Compound, Space group, Theory, Mean atomic volume [A^3/atom]
Sr4Zn4Sn18Ge, I-43m, r²SCAN, 30.1